Computed values

With HSE06+BSE, we obtain for MgZnO2 (space group C222) (in the CdZnO2 lattice) a BSE refractive index at 589 nm of 2.116. Measurements on Al2Si2O7 (high-pressure phase) find a refractive index of 1.757 (at 589 nm, mean index, synthesised above about 100 kbar, possible OH content). Calculations on Al2Si2O7 (space group C2/m) with HSE06+BSE yield a BSE refractive index at 589 nm of 1.783. Calculations on Mg3CdO4 (space group C2/m) (in the Mg3ZnO4 lattice) with HSE06+BSE yield a BSE refractive index at 589 nm of 1.891. With HSE06+BSE, we obtain for GaAl3N4 (space group Amm2) ((001) in-plane biaxial strain of -1%) a BSE refractive index at 589 nm of 2.317. Calculations on ScAl3N4 (space group Pm) ((100) in-plane biaxial strain of +2%) with HSE06+BSE yield a BSE refractive index at 589 nm of 2.417. Calculations on GaAl2P3 (space group P3m1) ((0001)-plane biaxial strain: -3.6%, cell clamped out of plane) with HSE06+BSE yield a BSE refractive index at 589 nm of 3.192. In experiments on unstrained AlN (wurtzite, P63mc), the refractive index is 2.1 (at 555 nm, 300 K). With HSE06+BSE, we obtain for wurtzite AlN (space group P63mc) (+1% uniaxial strain along [0001], other dimensions held) a BSE refractive index at 589 nm of 2.215. Calculations on wurtzite-derived MgGeN2 with HSE06+BSE yield a BSE refractive index at 589 nm of 2.320. Calculations on ScAg2GaS4 (space group I-4) with HSE06+BSE yield a BSE refractive index at 589 nm of 2.702. With G0W0+BSE, we obtain for BaSr3Sn4O12 (space group P4/mmm) a BSE refractive index at 589 nm of 2.000. With HSE06+BSE, we obtain for Ca2ThS4 (space group Cmmm) a BSE refractive index at 589 nm of 2.439. As measured, unstrained SiC (6H, P63mc) has a refractive index of 2.6 (visible range). With HSE06+BSE, we obtain for SiC (space group P42/mnm) ((001) in-plane biaxial strain of -1.6%) a BSE refractive index at 589 nm of 2.653.